Ge₂BiAsSe₂ [Cm], SL with (m, n) = (1, 1) by r2SCAN+D3(BJ) => average distance from Bi to its 3 nearest neighbors 2.741 Å, average distance from As to its 3 nearest neighbors 2.603 Å